First-principles data

tetragonal ZnRu3Si2 (P4/mmm) / PET-OMat-S (machine-learned potential) / Voigt–Reuss–Hill shear modulus: 93.90 GPa / polycrystalline Young's modulus (Hill): 245.2 GPa / stiffness matrix element C11: 390.5 GPa / stiffness matrix element C12: 138.4 GPa / stiffness matrix element C13: 132.0 GPa / stiffness matrix element C33: 318.2 GPa